Compound; Symmetry; System; Functional; Result
Ca3Mg7In4; P-1; Y substituting for Ca (18-fold site), 1 in 6; r²SCAN+D3(BJ); density of states within about 0.4 eV of the Fermi level 0.420 states/eV per atom
GaCu2Ti3; P4/mmm, tetragonal; (110) surface plane, 7.9 Å thick; HSE12s; work function 3.95 eV